Q: What does optB88-vdW//rev-vdW-DF2 give for Co(CH₂CHCH₂)* → Co(CH₂CHCH)* + H* on Si-precovered Co/Si-terminated CoSi(100) (15.4 Si/nm²) (1.17 nm² cell) (remark: the same calculation in rev-vdW-DF2 missed its lab check on clean surfaces' barriers; the surface itself rearranges; the barrier may be too low, as DFT didn't follow the whole path)?
A: The transition-state destabilisation relative to the clean surface, both energies referenced to the gas (positive = less stable) is -0.29 eV.

Task: estimate the optB88-vdW//r²SCAN+rVV10 result for the reaction N-H* + Hf(MeCp)2Me2 → N-Hf(MeCp)Me2* + MeCpH (Hf(MeCp)2Me2 = dimethylbis(methylcyclopentadienyl)hafnium) on AlN(0001) with 3/4 ML NH₂ and 1/4 ML NH₃ on the top-layer Al atoms (1.00 nm² cell) (remark: r2SCAN+rVV10 missed its lab check on barriers; a higher saddle may lie on the way; a lower path may exist; crowded by its periodic images; the polar slab has an unscreened field).
Answer: activation energy Ea referenced to the adsorbed state 2.52 eV and transition-state energy relative to the separated reactants 1.58 eV

Task: estimate the r²SCAN ΔSCF on r²SCAN+rVV10 geometries result for a C atom (bonded to 3 H and Si) of gaseous diethoxy(methyl)silane (SiHMe(OEt)2) (isolated molecule).
Answer: EB(C 1s) (E_vac = 0, calibrated to one experimental line) 290.02 eV, C 1s binding energy shift relative to C bonded to 4 H in gas-phase CH₄ -0.82 eV, C 1s CLS in the initial-state approximation, relative to C bonded to 4 H in an isolated CH₄ molecule -0.04 eV and final-state effect on the C 1s core-electron binding energy shift from C bonded to 4 H in gaseous CH₄ -0.78 eV

Task: estimate the LDA result for Y-doped wurtzite Al₀.₆₇Sc₀.₃₃N with Y on 16.7% of cation sites ((0001) film at 0% biaxial strain, one quasi-random Al24Sc16Y8N48 cell, single domain) (remark: not checked against measurements).
Answer: stiffness coefficient C11 259 GPa, stiffness coefficient C12 161 GPa, stiffness coefficient C13 137 GPa, stiffness coefficient C33 151 GPa and stiffness coefficient C44 99 GPa

Q: What does a mean-field microkinetic model on optB88-vdW//rev-vdW-DF2 (worse than guessing on published processes) give for thermal ALD of IrAl on Al/Ir-terminated IrAl(110) from Ir(acac)(CO)2, then AlH3(N(CH3)3) (doses: 10 Pa for 2 s then 100 Pa for 10 s, with 5 s purges, acac: acetylacetonate) (remark: this model missed its lab check; growth from the precursor alone may be false; the model has no sink for the precursor's carbon, so any that stays limits growth; the cycles deposit an excess of the co-reactant's metal, off the film's composition, with solid Al2O3 favoured; the co-reactant alone keeps depositing its own metal)?
A: The net areal density of Al atoms added per cycle at 300 °C is 460000 atoms/nm² and the net areal density of Ir atoms added per cycle at 300 °C is 2.7 atoms/nm².

Q: What does dielectric-dependent range-separated hybrid r²SCAN give for free-standing monolayer InSe (remark: such values missed their lab check)?
A: The valence band edge position relative to vacuum is -6.95 eV.

Q: What does LAK on r²SCAN geometries give for a Ga atom (bonded to 4 O; 2.42 Å from the defect) at interstitial H (charge +1; as a hydroxyl; nearest metals Ga at 2.4 Å, Ga at 2.4 Å, Ga at 2.7 Å, Ga at 2.8 Å and Ga at 3.2 Å) in amorphous In-Ga-Zn-O (In:Ga:Zn = 1:2:1) (remark: such values missed their lab check; a learned potential made the glass; includes a lasting rearrangement of the glass)?
A: The ⁷¹Ga quadrupole coupling C_Q (eQV_zz/h) is 20.1 MHz.

Task: estimate the LDA on r²SCAN+rVV10 geometries result for a capacitor at V = 0 (film: wurtzite Al₀.₆₇Sc₀.₃₃N (0001), both electrodes: TiN (111) with Ti termination) (8 cation planes thick, ordered alloy with zigzag chains of the rarer cation, at +1% biaxial strain, rock-salt TiN strained to fit the film, abrupt single-domain model) (remark: the same calculation in r2SCAN+rVV10 missed its lab check; includes any change in the interface's bonding).
Answer: n-type Schottky barrier for P away from the electrode relative to P toward it -0.91 eV

Q: What does r²SCAN ΔSCF on r²SCAN+rVV10 geometries give for an O atom (in C2H3O2; bonded to C, and to Zn of the surface) of reacted acetic acid (split into C2H3O2 (on In and Zn) and H (on O)) on bare, unpassivated amorphous InGaZnO₄ (coverage 0.86 per nm²) (remark: not checked against measurements; one small patch, and a learned potential made the glass; other products may be lower)?
A: The O 1s core-level shift with respect to C-bound O in gaseous AcOH is -0.15 eV, the initial-state contribution to the O 1s core-level shift relative to O bonded to C in gas-phase AcOH is 1.89 eV and the final-state relaxation contribution to the O 1s chemical shift from oxygen bonded to carbon in the free AcOH molecule is -2.04 eV.

Task: estimate the r²SCAN+rVV10 result for a cluster of 2 Co atoms on adsorbate-free Ge(100) in the p(2×2) buckled-dimer reconstruction (lowest form found, including any reaction with the surface) (remark: an atom lies within the surface; it reacts with the surface, and a lower structure may well be missing).
Answer: smallest Co-Co separation within the cluster 2.68 angstrom, shortest distance to a surface Ge atom 2.18 angstrom, Σq_Bader over the cluster atoms -0.31 e, total Hirshfeld spin moment of the cluster 1.0 μB and adhesion energy relative to the free cluster frozen in its supported geometry (positive = bound) 6.41 eV

Q: What does r²SCAN-D4/SMD//B3LYP-D4 give for the aqueous reaction H3PO4 + [Si(OH)3(OB(OH)3)]⁻ → Si(OH)3(OP(O)(OH)2) + [B(OH)4]⁻ (undissociated molecules at 1 mol/L in pure water, no explicit solvent) (remark: checked against only a few measurements)?
A: The reaction free energy at 25 °C is 20.4 kJ mol⁻¹.

Q: What does harmonic transition-state theory on r²SCAN+rVV10//rev-vdW-DF2 give for the surface reaction Al(N(CH₃)₂)2Cl(ads) → Al(N(CH₃)₂)2(ads) + Cl(ads) on Al₃Ti(110) with Al termination (remark: the same calculation in rev-vdW-DF2 missed its lab check on barriers)?
A: The log10(k1/s⁻¹), forward step, T = 200 °C is 7.9, the log10(k1/s⁻¹), forward step, T = 300 °C is 8.8, the log10(k1/s⁻¹), forward step, T = 400 °C is 9.5, the log₁₀(k_−1/s⁻¹), reverse step, per site with θ = 1 for each reacting adsorbate, T = 300 °C is 11.0 and the log10 of the reactive sticking coefficient at 300 °C is 0.0.

Task: estimate the r²SCAN+rVV10 result for the reaction Mo(C6H6)2 → C12H11Mo* + H* (by C-H scission) at a full inhibitor layer of (dimethylamino)trimethylsilane (bound by SiMe3(NMe2) → SiC5H14N* + ½ H2; 2.0 per nm²) on bare W(110) (1.48 nm² cell) (remark: not checked against measurements; a structure isn't fully relaxed; the inhibitors move aside, over an unknown barrier).
Answer: transition-state energy relative to the separated reactants 1.07 eV and TS energy on the inhibited surface relative to that on the uninhibited surface, each at its best site 4.92 eV

Q: What does LAK + Boltzmann transport give for MnP-type PtSi(010) with one adsorbed N atom per cell (134 Å² surface cell) (remark: the same calculation in r2SCAN missed its lab check on pure metals)?
A: The complement of the specularity parameter, 1 - p (0 for specular scattering) is 0.714, the resistivity size-effect coefficient per surface, Δρ × t, thick-film limit, average over current directions is 20.44 μΩ cm nm, the (ρ_film − ρ0)·t/2 for a thick film with two identical surfaces, j ∥ [100] is 20.54 μΩ cm nm, the (ρ_film − ρ0)·t/2 for a thick film with two identical surfaces, j ∥ [001] is 20.35 μΩ cm nm, the cross section for diffuse scattering per defect is 52.7 Å² and the defect-induced increase in the resistivity-thickness product, scaled to a defect density of 1 nm⁻² is 15.11 μΩ cm nm.

Task: estimate the B2GP-PLYP-D3(BJ)//ωB97X-D3(BJ) result for the gas-phase dissociative electron attachment e⁻ + TaF5(C2H4) → TaF4(C2H4)⁻ + F (remark: not checked against measurements).
Answer: thermochemical onset at 0 K 3.06 eV

Q: What does r²SCAN+rVV10 give for tBuOH adsorbed on Si0.5Ge0.5(100)-(2×1), with one H on each dimer atom (coverage 0.82 per nm², intact) (remark: one random arrangement of the alloy; at best metastable, as a reacted form is lower in r2SCAN+rVV10)?
A: The net Bader charge of the adsorbate is -0.02 e and the shift in the local vacuum level above the surface upon adsorption is -0.27 eV.

Q: What does one-shot HSE06 on r²SCAN+rVV10 orbitals and geometries give for an unsupported 12-cation-layer (001) slab cleaved from ferroelectric o-Hf₀.₅Zr₀.₅O₂ (Pca21) (polar axis c, Hf and Zr in alternate planes, with 1 × (OH⁻ added on the positive face and H⁺ added on the negative face) per 26 Å² cell) (remark: not checked against measurements)?
A: The surface energy per unit area (mean of both faces, relative to the crystal and free H2O at 0 K) is 1.23 J m-2, the formation energy relative to monoclinic P21/c bulk and gas-phase H₂O at 0 K is 235.5 meV per cation and the energy of the parent bulk crystal relative to the bulk monoclinic (P21/c) phase is 66.7 meV per cation.

Q: What does PBEsol ΔSCF on r²SCAN+rVV10 geometries give for a surface Cu atom (bonded to 9 Cu, and to Al of the adsorbate; 0.1 Å below the adsorbate-free surface's top heavy atom) beside intact adsorbed AlCl3 on clean Cu(111) (coverage 1.14 per nm²) (remark: its lab check passed, but had no case like this)?
A: The EB(Cu 2p3/2) (EF = 0, calibrated to one experimental line) is 932.96 eV and the Cu 2p3/2 binding energy shift relative to the substrate peak is 0.15 eV.

Task: estimate the r²SCAN+rVV10//rev-vdW-DF2 result for SiI2 adsorbed on Si-terminated Mo5Si3(110) (remark: the same calculation in rev-vdW-DF2 missed its lab check).
Answer: adsorption energy E_ads (negative = bound) -3.13 eV and ΔEf (vs. HI(g), SiH₄(g), H₂(g)) -2.94 eV

Q: What does HSE06 give for O-vacancy defect in an a-Ga-Zn-O film composition of Ga:Zn = 1:1 (atomic) (162-atom sample no. 4, Fermi level at the conduction band minimum, against ½O2) (remark: a learned potential made the glass; not checked against measurements; corrected for the glass's own relaxation)?
A: The E_form,min + E_mig (long-range), charge +2 is 4.98 eV.

Task: estimate the r²SCAN+rVV10 result for the etch step CCl4(g) → CCl3 (on 3 W) + Cl (on 3 W) (CCl4 breaking its C-Cl bond) on bare WC(0001), ending in W (0.88 nm² cell) (remark: not checked against measurements).
Answer: adsorption energy of the unreacted molecule (negative = exothermic) -1.71 eV and reaction energy from the separated reactants to the product -3.89 eV

Q: What does PBEsol + Boltzmann transport with electron-phonon scattering give for LuCd₂ (P6/mmm, #191) (remark: the same calculation in r2SCAN missed its lab check; the lattice has imaginary phonons at 295 K in one or more functionals; the phonons aren't converged)?
A: The ρa(295 K), phonon-limited is 17.6 uOhm cm, the c-axis phonon-limited resistivity at 295 K is 13.2 uOhm cm, the phonon-limited electrical resistivity at 295 K from the direction-averaged conductivity is 15.8 uOhm cm and the electron mean free path λ at 295 K, from the ρλ product and the phonon-limited resistivity is 6.91 nm.

Task: estimate the r²SCAN-D4/SMD//B3LYP-D4 result for the splitting of the silicon–hydrogen bond of Si(GeH₃)F₂–H (a cluster mimicking SiGe) by the OH⁻ anion in water (3 further explicit waters, etchant at 1 mol/L, associative path) (remark: this method missed its lab check; another path, with a much lower barrier, may be taken instead).
Answer: free energy of activation ΔG_act (25 °C, max. rise from reactants or any prior minimum) 62.1 kJ mol⁻¹ and log10(k_Eyring/s⁻¹) per bond at 25 °C with 1 mol/L etchant 1.9

Q: What does PBEsol ΔSCF on r²SCAN+rVV10 geometries give for a surface Rh atom (bonded to H and 9 Rh; level with the adsorbate-free surface's top heavy atom; one of 4 alike) beside reacted PH3 (split into HP (on Rh) and 2 × H (on Rh)) on clean Rh(111) (coverage 1.01 per nm²) (remark: its lab check passed, but had no case like this; other products may be lower)?
A: The EB(Rh 3d5/2) (EF = 0, calibrated to one experimental line) is 306.80 eV and the Rh 3d5/2 binding energy shift relative to the substrate peak is -0.41 eV.